Simulation summary

Q: What does transition-state theory on ωB97M-V//r2SCAN+rVV10 give for the reaction O-H* + MoO2Cl2 → O-MoO2Cl* + HCl at a full inhibitor layer of trimethoxy(propyl)silane (bound by Si(nPr)(OMe)3 + H* → SiC5H13O2* + CH4O; 0.7 per nm²) on methylated amorphous SiO2 (a model of SiOCH), with 2.8 Si-CH3 and 1.4 OH per nm² (1.45 nm² cell, gas at 10 Pa) (remark: not checked against measurements; one patch of a glass that a learned potential made; the slab may have a lower form; with estimated vibrations)?
A: The Arrhenius activation energy of the reaction from the adsorbed state at 400 °C is 1.24 eV, the log10 of the rate constant from the adsorbed state in s⁻¹ at 400 °C is 3.9, the log10 of the reverse rate constant in s⁻¹ at 400 °C is 7.2 and the log10 γ (γ = reaction probability per collision) at 400 °C is -10.1.